Calculations on a Zn atom (neighbours O at 1.86, 1.93 and 2.12 Å; nearest metal In at 2.89 Å; 1.92 Å from the defect) at an O vacancy (charge +1; the missing O was bonded to 2 In and 2 Zn; nearest metals Zn at 1.9 Å, In at 2.0 Å, In at 2.1 Å, Zn at 2.3 Å and Zn at 3.1 Å) in a-InZnO (In:Zn = 1:1) with HSE06 on r2SCAN geometries (remark: a learned potential made the glass; it may ionize in a larger cell; this form is never the stable one in HSE06) yield a s-orbital spin population in the atom's PAW sphere of 0.027 electrons, a p-electron spin moment of the atom within its PAW sphere of 0.034 electrons and a net spin of d character in the atom's projector augmented-wave sphere of 0.011 electrons. Calculations on an isolated pair of neutral He and Ru atoms (lowest electronic state found, spin-unrestricted) with scalar-relativistic r2SCAN yield a ⟨S^2⟩ at 0.3 Å separation of 2.00, a ⟨S^2⟩ at 0.35 Å separation of 2.00, a ⟨S^2⟩ at 0.4 Å separation of 2.00, a ⟨S^2⟩ at 0.45 Å separation of 2.00, a ⟨S^2⟩ at 0.5 Å separation of 2.00 and a ⟨S^2⟩ at 0.6 Å separation of 2.01. Calculations on the surface reaction SiFCH$_{3}$_ads → CH$_{3}$_ads + SiF_ads on C54 TiSi$_{2}$(111), Si termination with harmonic transition-state theory on r2SCAN+rVV10//rev-vdW-DF2 (remark: the same calculation in rev-vdW-DF2 missed its lab check on barriers; the surface itself rearranges) yield a log10 of the forward rate constant in s⁻¹ at 200 °C of -3.3, a log10 of the forward rate constant in s⁻¹ at 300 °C of -0.6, a log10 of the forward rate constant in s⁻¹ at 400 °C of 1.3 and a 300 °C reverse rate constant per site at unit coverages, log10(k/s⁻¹) of 4.9. With PBEsol ΔSCF on r2SCAN+rVV10 geometries, we obtain for a surface Ge atom (bonded to 3 Ge, and to Ga of the adsorbate; 0.3 Å below the adsorbate-free surface's top heavy atom) beside reacted GaMe3 (split into C2H6Ga (on Ge) and CH3 (on Ge)) on bare Ge(100) in the p(2×2) buckled-dimer reconstruction (coverage 0.78 per nm²) (remark: its lab check passed, but had no case like this; a 3p hole stands in for the 3d one; other products may be lower) a Ge 3d5/2 core-level binding energy (CLBE, from the surface's pre-adsorption vacuum level, aligned to one measured peak) of 33.70 eV and a binding energy offset of the germanium 3d5/2 photoemission peak from the substrate's own peak of -0.12 eV. Calculations on a surface Mo atom (bonded to 2 O and 10 Mo, and to N of the adsorbate; 1.1 Å below the adsorbate-free surface's top heavy atom) beside reacted imidazole (split into C3H3N2 (on Mo) and H (on Mo)) on Mo(110) surface with a 1/2 ML (2×1) oxygen overlayer in threefold sites (coverage 0.89 per nm²) with PBEsol ΔSCF on r2SCAN+rVV10 geometries (remark: its lab check passed, but had no case like this; other products may be lower) yield a Mo 3d5/2 core-level binding energy relative to E$_{F}$ (calibrated against one experimental peak) of 228.34 eV and a binding energy offset of the molybdenum 3d5/2 photoemission peak from the substrate's own peak of 0.44 eV. Calculations on SiCl4 adsorbed on hydroxylated β-Ga2O3(010), with 5.8 terminal OH and 5.8 bridging OH per nm² (coverage 0.73 per nm², intact) with r2SCAN+rVV10 (remark: at best metastable, as a reacted form is lower in r2SCAN+rVV10; a bond of the surface opens) yield a shortest Cl_ads–Ga_surf bond distance of 2.44 angstrom, a shortest Si_ads–O_surf bond distance of 1.75 angstrom, a shortest H-bond distance r(H···Cl), surface O-H donor of 2.00 angstrom and a largest Δd(Si-Cl) on adsorption of 0.308 angstrom. Calculations on splitting of chemisorbed AlH(CH$_{3}$)I into adsorbed Al(CH$_{3}$)I and a hydrogen adatom on Al-terminated θ-CuAl$_{2}$(001) with rev-vdW-DF2 yield a r(Al···H) of the scissile bond in the transition structure of 3.45 angstrom, a ν$_{imag}$ of the transition state (magnitude, slab frozen) of 360 1/cm, a q$_{Bader}$(ads) at the TS of -0.61 e and a zero-point vibrational energy correction to the forward reaction barrier of -0.06 eV. With rev-vdW-DF2, we obtain for AlHF* → AlF* + H* on the Al-terminated Al$_{3}$Ti(110) surface (remark: this method puts whole depositions too far uphill) a Δ$_{r}$E for separately adsorbed species of 0.14 eV. With GGA-PBEsol, we obtain for the (N$_{\mathrm{C}}$ + V$_{\mathrm{C}}$) complex in 3C-carborundum (in the lowest form on its migration path) (remark: a rival form or path lies close; not checked against measurements) a ΔV$_{rel}$ (q = +1, E$_{F}$ = E$_{V}$) of -5.1 Å3 and a charge-state +1 relaxation volume, Fermi level pinned to the conduction band edge of -5.7 Å3. Calculations on gaseous InH3 with HSE06-D3(BJ)//r2SCAN+rVV10 (remark: only r2SCAN+rVV10 has a lab check's verdict) yield an E$_{dim}$ per dimer (negative = bound) of -1.11 eV. Calculations on an O atom (bonded to 2 In and 1 Ga at 1.86 to 2.10 Å) (the lower in coupling of 2 such) in low-density a-InGaZnO$_{4}$ model with ρ = 5.53 g·cm⁻³ (defect-free, quenched sample 7) with LAK on r2SCAN geometries (remark: such values missed their lab check; a learned potential made the glass) yield a C_Q(¹⁷O) of 4.24 MHz. With LDA on r2SCAN+rVV10 geometries, we obtain for a free-standing (100) film of 7 cation layers cut from tetragonal (P42/nmc) HfO2 (indexed on a 3.6 × 3.6 × 5.2 Å cell, bare) (remark: not checked against measurements) a γ$_{surf}$ (mean of both faces) of 1.7 J/m2, a ΔE$_{tot}$ w.r.t. the bulk P21/c phase of 673.0 meV per cation, an E(parent bulk) − E(monoclinic P21/c bulk) of 114.6 meV per cation and an absolute value of the vacuum-level discontinuity across the film of 0.00 eV. Calculations on a freestanding nanowire (growth direction [0001], diameter 0.59 nm) of molybdenum monophosphide (MoP) [P$\bar{6}$m2] (6 atoms per repeat, as Mo3P3, 300 K, current along the wire) with PBEsol + non-self-consistent spin-orbit coupling on rescaled r2SCAN geometries (remark: not checked against measurements; very sensitive to the Fermi level) yield a conductance in the ballistic limit of 1.04 G₀, a ballistic conductance per unit cross-sectional area of 0.302 ×10¹⁵ S/m², a Sharvin conductance per unit area relative to the bulk value of 0.398 and a ratio of electrical conductivity to that of the bulk for a common constant relaxation time of 0.492. Calculations on the Σ5 (210)[001] symmetric tilt grain boundary in L12 Al3Sc with RPBE (remark: not checked against measurements) yield an interfacial work of separation of 1.89 J/m2. With scalar-relativistic r2SCAN, we obtain for the V–Pd pair (neutral atoms, isolated) (lowest electronic state found, spin-unrestricted) a net number of unpaired electrons at 0.25 Å of 1, a net number of unpaired electrons at 0.3 Å of 1, a net number of unpaired electrons at 0.35 Å of 1, a net number of unpaired electrons at 0.4 Å of 1, a net number of unpaired electrons at 0.45 Å of 1 and a net number of unpaired electrons at 0.5 Å of 1. With harmonic transition-state theory on r2SCAN+rVV10//rev-vdW-DF2, we obtain for the reaction SiC* → C* + Si* on Co/Si-terminated CoSi(100) (remark: the same calculation in rev-vdW-DF2 missed its lab check on barriers; the surface itself rearranges; the slab's lower magnetic state isn't used) a 300 °C reverse rate constant per site at unit coverages, log10(k/s⁻¹) of 9.9.